We ran DFT-HSE06 on C on O's site near the interface of amorphous SiO2 on amorphous InGaZnO4 (model 2) (3.4 Å into the amorphous InGaZnO4 from interface 2) (remark: one site in one model; a metastable level; the glass itself may hold the carrier; includes a wider rearrangement of the stack; this method missed its lab check) and found that its transition level above valence band of amorphous InGaZnO4 (+3/+2) is 2.03 eV and its transition level above valence band of amorphous InGaZnO4 (+1/0) is 2.59 eV.